## LiBF₄ (space group Cmcm)
the Bethe-Salpeter equation (on r2SCAN's bands) results
E_b^BSE (lowest singlet exciton): 2.268 eV
singlet–triplet exchange splitting of the lowest exciton: 269.9 meV

## Na₂ZnTiO₄ (space group C2)
the Bethe-Salpeter equation (on r2SCAN's bands) results
E_b^BSE (lowest singlet exciton): 1.318 eV
splitting between the lowest singlet and the lowest bright exciton: 399 meV
energy of the first non-dark singlet exciton relative to the lowest singlet: 0.000 meV
total oscillator strength of the lowest bright exciton: 0.35 per nm³
oscillator strength f of the lowest-energy bright exciton, maximized over light polarization: 1.0 per nm³
singlet–triplet exchange splitting of the lowest exciton: 124.3 meV

## Mg(ClO₄)₂·4H₂O (space group C2/m)
the Bethe-Salpeter equation (on r2SCAN's bands) results
E_b^BSE (lowest singlet exciton): 2.358 eV
energy of the first non-dark singlet exciton relative to the lowest singlet: 197 meV
singlet–triplet exchange splitting of the lowest exciton: 700.2 meV

## Pb₃Zn₃WO₆(PO₄)₂ (space group P321)
the Bethe-Salpeter equation (on r2SCAN's bands) results
E_b^BSE (lowest singlet exciton): 1.115 eV
splitting between the lowest singlet and the lowest bright exciton: 83 meV
energy of the first non-dark singlet exciton relative to the lowest singlet: 0.000 meV
total oscillator strength of the lowest bright exciton: 0.13 per nm³
oscillator strength f of the lowest-energy bright exciton, maximized over light polarization: 0.2 per nm³
singlet–triplet exchange splitting of the lowest exciton: 373.9 meV

## LiYF₄ (space group I4₁/a)
the Bethe-Salpeter equation (on r2SCAN's bands) results
E_b^BSE (lowest singlet exciton): 2.606 eV
splitting between the lowest singlet and the lowest bright exciton: 23 meV
energy of the first non-dark singlet exciton relative to the lowest singlet: 23 meV
total oscillator strength of the lowest bright exciton: 0.35 per nm³
oscillator strength f of the lowest-energy bright exciton, maximized over light polarization: 0.5 per nm³
singlet–triplet exchange splitting of the lowest exciton: 141.6 meV

## Li₂BeF₄ (space group Fd-3m), gap: HSE06
the Bethe-Salpeter equation (on r2SCAN's bands) results
E_b^BSE (lowest singlet exciton): 2.073 eV
splitting between the lowest singlet and the lowest bright exciton: 36 meV
total oscillator strength of the lowest bright exciton: 18.96 per nm³
oscillator strength f of the lowest-energy bright exciton, maximized over light polarization: 19.0 per nm³
singlet–triplet exchange splitting of the lowest exciton: 333.8 meV

## K₃VO₄ (space group P-1), gap: HSE06
the Bethe-Salpeter equation (on r2SCAN's bands) results
E_b^BSE (lowest singlet exciton): 3.098 eV
splitting between the lowest singlet and the lowest bright exciton: 389 meV
total oscillator strength of the lowest bright exciton: 0.16 per nm³
oscillator strength f of the lowest-energy bright exciton, maximized over light polarization: 0.5 per nm³
singlet–triplet exchange splitting of the lowest exciton: 351.5 meV

## Lu₂HfO₅ (space group P-1)
the Bethe-Salpeter equation (on r2SCAN's bands) results
E_b^BSE (lowest singlet exciton): 0.508 eV
splitting between the lowest singlet and the lowest bright exciton: 198 meV
energy of the first non-dark singlet exciton relative to the lowest singlet: 0.000 meV
total oscillator strength of the lowest bright exciton: 0.16 per nm³
oscillator strength f of the lowest-energy bright exciton, maximized over light polarization: 0.5 per nm³
singlet–triplet exchange splitting of the lowest exciton: 63.0 meV

## LiBO2 (space group Cc)
the Bethe-Salpeter equation (on r2SCAN's bands) results
E_b^BSE (lowest singlet exciton): 1.387 eV
splitting between the lowest singlet and the lowest bright exciton: 133 meV
energy of the first non-dark singlet exciton relative to the lowest singlet: 133 meV
total oscillator strength of the lowest bright exciton: 0.19 per nm³
oscillator strength f of the lowest-energy bright exciton, maximized over light polarization: 0.6 per nm³
singlet–triplet exchange splitting of the lowest exciton: 221.6 meV

## CsP₃O₈ (space group P1)
the Bethe-Salpeter equation (on r2SCAN's bands) results
E_b^BSE (lowest singlet exciton): 1.746 eV
splitting between the lowest singlet and the lowest bright exciton: 532 meV
total oscillator strength of the lowest bright exciton: 0.53 per nm³
oscillator strength f of the lowest-energy bright exciton, maximized over light polarization: 1.6 per nm³
singlet–triplet exchange splitting of the lowest exciton: 280.7 meV

## fluorite-type BaCl₂
the Bethe-Salpeter equation (on r2SCAN's bands) results
E_b^BSE (lowest singlet exciton): 1.084 eV
splitting between the lowest singlet and the lowest bright exciton: 452 meV
total oscillator strength of the lowest bright exciton: 20.19 per nm³
oscillator strength f of the lowest-energy bright exciton, maximized over light polarization: 20.2 per nm³
singlet–triplet exchange splitting of the lowest exciton: 175.9 meV

## Lu₂NbO₅(OH) (space group Pc)
the Bethe-Salpeter equation (on r2SCAN's bands) results
E_b^BSE (lowest singlet exciton): 1.155 eV
energy of the first non-dark singlet exciton relative to the lowest singlet: 207 meV
singlet–triplet exchange splitting of the lowest exciton: 151.7 meV

## AlOCl (space group P4₂/nmc), gap: HSE06
the Bethe-Salpeter equation (on r2SCAN's bands) results
E_b^BSE (lowest singlet exciton): 0.779 eV
splitting between the lowest singlet and the lowest bright exciton: 39 meV
total oscillator strength of the lowest bright exciton: 1.24 per nm³
oscillator strength f of the lowest-energy bright exciton, maximized over light polarization: 1.9 per nm³
singlet–triplet exchange splitting of the lowest exciton: 255.6 meV

## forsterite (Mg2SiO4) (space group Pnma), gap: G0W0
the Bethe-Salpeter equation (on r2SCAN's bands) results
E_b^BSE (lowest singlet exciton): 0.751 eV
splitting between the lowest singlet and the lowest bright exciton: 500 meV
energy of the first non-dark singlet exciton relative to the lowest singlet: 500 meV
singlet–triplet exchange splitting of the lowest exciton: 100.4 meV

## Li₃NbO₄ (space group Pmn2₁)
the Bethe-Salpeter equation (on r2SCAN's bands) results
E_b^BSE (lowest singlet exciton): 2.545 eV
splitting between the lowest singlet and the lowest bright exciton: 155 meV
energy of the first non-dark singlet exciton relative to the lowest singlet: 32 meV
total oscillator strength of the lowest bright exciton: 0.15 per nm³
oscillator strength f of the lowest-energy bright exciton, maximized over light polarization: 0.5 per nm³
singlet–triplet exchange splitting of the lowest exciton: 434.1 meV

## CaC₂ (space group I4/mmm), gap: HSE06
the Bethe-Salpeter equation (on r2SCAN's bands) results
E_b^BSE (lowest singlet exciton): 0.602 eV
singlet–triplet exchange splitting of the lowest exciton: 356.0 meV

## cubic perovskite RbMgF₃
the Bethe-Salpeter equation (on r2SCAN's bands) results
E_b^BSE (lowest singlet exciton): 1.402 eV
splitting between the lowest singlet and the lowest bright exciton: 0.000 meV
total oscillator strength of the lowest bright exciton: 16.44 per nm³
oscillator strength f of the lowest-energy bright exciton, maximized over light polarization: 16.4 per nm³
singlet–triplet exchange splitting of the lowest exciton: 268.9 meV

## LaSeBr (space group P2₁/c)
the Bethe-Salpeter equation (on r2SCAN's bands) results
E_b^BSE (lowest singlet exciton): 0.535 eV
splitting between the lowest singlet and the lowest bright exciton: 0.000 meV
energy of the first non-dark singlet exciton relative to the lowest singlet: 0.000 meV
total oscillator strength of the lowest bright exciton: 0.98 per nm³
oscillator strength f of the lowest-energy bright exciton, maximized over light polarization: 2.9 per nm³
singlet–triplet exchange splitting of the lowest exciton: 67.3 meV

## MgHfF₆ (space group Fm-3m)
the Bethe-Salpeter equation (on r2SCAN's bands) results
E_b^BSE (lowest singlet exciton): 3.579 eV
splitting between the lowest singlet and the lowest bright exciton: 733 meV
total oscillator strength of the lowest bright exciton: 0.54 per nm³
oscillator strength f of the lowest-energy bright exciton, maximized over light polarization: 0.5 per nm³
singlet–triplet exchange splitting of the lowest exciton: 330.9 meV

## cristobalite-type BPO₄, gap: G0W0
the Bethe-Salpeter equation (on r2SCAN's bands) results
E_b^BSE (lowest singlet exciton): 1.386 eV
splitting between the lowest singlet and the lowest bright exciton: 676 meV
singlet–triplet exchange splitting of the lowest exciton: 457.4 meV

## α-LiAlO₂
the Bethe-Salpeter equation (on r2SCAN's bands) results
E_b^BSE (lowest singlet exciton): 0.779 eV
splitting between the lowest singlet and the lowest bright exciton: 0.000 meV
total oscillator strength of the lowest bright exciton: 11.27 per nm³
oscillator strength f of the lowest-energy bright exciton, maximized over light polarization: 16.9 per nm³
singlet–triplet exchange splitting of the lowest exciton: 277.7 meV

## Li₂SiF₆ (space group P-31m)
the Bethe-Salpeter equation (on r2SCAN's bands) results
E_b^BSE (lowest singlet exciton): 2.238 eV
splitting between the lowest singlet and the lowest bright exciton: 287 meV
total oscillator strength of the lowest bright exciton: 5.45 per nm³
oscillator strength f of the lowest-energy bright exciton, maximized over light polarization: 16.3 per nm³
singlet–triplet exchange splitting of the lowest exciton: 429.5 meV

## cubic NaClO₃
the Bethe-Salpeter equation (on r2SCAN's bands) results
E_b^BSE (lowest singlet exciton): 3.252 eV
splitting between the lowest singlet and the lowest bright exciton: 0.000 meV
total oscillator strength of the lowest bright exciton: 0.17 per nm³
oscillator strength f of the lowest-energy bright exciton, maximized over light polarization: 0.2 per nm³
singlet–triplet exchange splitting of the lowest exciton: 1023.1 meV

## elpasolite K₂LiInF₆
the Bethe-Salpeter equation (on r2SCAN's bands) results
E_b^BSE (lowest singlet exciton): 2.169 eV
splitting between the lowest singlet and the lowest bright exciton: 434 meV
total oscillator strength of the lowest bright exciton: 6.05 per nm³
oscillator strength f of the lowest-energy bright exciton, maximized over light polarization: 6.1 per nm³
singlet–triplet exchange splitting of the lowest exciton: 471.8 meV